Simulation summary

## rock-salt MnO (space group Fm-3m), (001) surface, 6.5 Å film
PBEsol results
remark: not the ground state
net moment: 2.35 μB/atom

## In2SbAs (space group P-4m2)
PBEsol results
bulk modulus: 49 GPa